| formula | case | functional | remark | nearest-neighbor Cu-N distance (shortest) across the lower TaN/CuAl2 interface [angstrom] | nearest-neighbor Cu-Ta distance (shortest) across the lower TaN/CuAl2 interface [angstrom] |
|---|---|---|---|---|---|
| Al-terminated θ-CuAl2(110) / 7 atomic planes of N-terminated rock-salt TaN(111) / Al-terminated θ-CuAl2(110) junction | stacking sequence from the bottom, 3:7:3 surface-cell match, coherency strain at most 2.1%, relative azimuthal rotation of close-packed rows between neighbours 17° then 17° | DFT-r2SCAN | an idealized interface; a layer is distorted or partly rebuilt | 3.06 | 2.50 |